First-principles data

When the reaction RuH(PF2)2(PF3)2* → RuH(PF2)(PF3)2* + PF2* on Ru(0001) is calculated with RPBE//rev-vdW-DF2 (remark: a bond is so stretched that an adsorbate may be little more than its pieces; the saddle has no imaginary mode on a rigid slab; the path may not begin at the reactant's pose), the barrier height from the adsorbed reactant to the transition state is 0.14 eV.
When the dissociation step *MoO2(CH3)Br → *MoO2Br + *CH3 on the (110) facet of Mo is calculated with r2SCAN+rVV10//rev-vdW-DF2 (remark: the same calculation in rev-vdW-DF2 missed its lab check), the barrier height from the adsorbed reactant to the transition state is 0.36 eV.